Q: What does WC give for Lu$_{5}$Sc$_{3}$Te [P$\bar{6}$2m] (remark: doubtful: it includes the strain energy of another functional's geometry)?
A: The enthalpy of mixing ΔH$_{mix}$ from the P$\bar{6}$2m end members Lu$_{8}$Te and Sc$_{8}$Te is 23.64 meV per atom.